Ca₄P₂O (I4/mmm, No. 139) | vdW-DF-cx | V/N 21.2 Å³/atom